Within r2SCAN with HSE06 band edges, Be-site Al (AlBe) in Be2GeSiAs4 in I-4, tetragonal (2c site (0, 0.5, 0.25), most favorable growth conditions for this defect) is found to have a formation energy at the VBM for charge state +1 of -0.14 eV and a formation energy at the VBM for charge state 0 of 1.08 eV.
Within r2SCAN+rVV10 with HSE06 band edges, the Tb self-interstitial (Tb_{i}) in BaTb2S4 in Pnma, orthorhombic (in the growth limit that most favours this defect) (remark: further charges may be stable) is found to have a formation energy at the VBM for charge state +3 of -3.40 eV.
Ac-site Mg (MgAc) in AcSF in P4/nmm, tetragonal (in the growth limit that most favours this defect) was studied in r2SCAN with HSE06 band edges (remark: further charges may be stable), where its formation energy at the VBM for charge state 0 equals 2.54 eV and its formation energy at the VBM for charge state -1 equals 3.30 eV.
Within r2SCAN+rVV10 with HSE06 band edges, a vacant In site (VIn) in chalcopyrite InAlAs2 in I-42d, tetragonal (in the growth limit that most favours this defect) (remark: further charges may be stable) is found to have a formation energy at the VBM for charge state +1 of 2.56 eV, a formation energy at the VBM for charge state 0 of 3.74 eV, a formation energy at the VBM for charge state -1 of 4.00 eV, a formation energy at the VBM for charge state -2 of 4.58 eV and a formation energy at the VBM for charge state -3 of 5.74 eV.
K-site Sr (SrK) in K7BaY2B15O30 in R32, rhombohedral (Wyckoff position 9d at (0.49, 0, 0), chemical potential limit that minimizes the defect formation energy) was studied in r2SCAN with HSE06 band edges (remark: further charges may be stable), where its formation energy at the VBM for charge state +1 equals -4.07 eV.
Se-site P (PSe) in GaSe2 in P1, triclinic (Wyckoff 1a (0.5, 0.89, 0.24), at the chemical potential limit that most favors the defect) was studied in r2SCAN+rVV10 with HSE06 band edges, where its formation energy at the VBM for charge state 0 equals 1.50 eV and its formation energy at the VBM for charge state -1 equals 1.64 eV.
Within r2SCAN with HSE06 band edges, a H interstitial (H_{i}) in Ca3Ge2P4 in P21/c, monoclinic (in the growth limit that most favours this defect) is found to have a formation energy at the VBM for charge state +1 of 0.44 eV and a formation energy at the VBM for charge state -1 of 2.67 eV.
Within r2SCAN with HSE06 band edges, Si-site As (AsSi) in beta-calcium orthosilicate (in the growth limit that most favours this defect) is found to have a formation energy at the VBM for charge state +1 of -2.50 eV, a formation energy at the VBM for charge state 0 of 1.79 eV and a formation energy at the VBM for charge state -1 of 5.15 eV.
O-site N (NO) in Ruddlesden–Popper Nd2Ti2O5S2 (8g site at (0, 0.5, 0.1), under growth conditions most favorable to the defect) was studied in r2SCAN with HSE06 band edges, where its formation energy at the VBM for charge state +1 equals 2.81 eV, its formation energy at the VBM for charge state 0 equals 2.34 eV and its formation energy at the VBM for charge state -1 equals 2.34 eV.
Within r2SCAN with HSE06 band edges, Cd-site Li (LiCd) in chalcopyrite cadmium germanium diphosphide in I-42d, tetragonal (in the growth limit that most favours this defect) is found to have a formation energy at the VBM for charge state 0 of 1.05 eV and a formation energy at the VBM for charge state -1 of 1.08 eV.
Within r2SCAN with HSE06 band edges, interstitial H in Ti2Ru3As2 in R3m (in the growth that favours it most) is found to have a formation energy at the VBM for charge state +1 of 1.28 eV and a formation energy at the VBM for charge state -1 of 2.42 eV.
The La self-interstitial (La_{i}) in La2MoO6 in I41/acd, tetragonal (in the growth limit that most favours this defect) was studied in r2SCAN with HSE06 band edges, where its formation energy at the VBM for charge state +3 equals -4.14 eV, its formation energy at the VBM for charge state +2 equals -1.61 eV, its formation energy at the VBM for charge state +1 equals 1.16 eV and its formation energy at the VBM for charge state 0 equals 4.21 eV.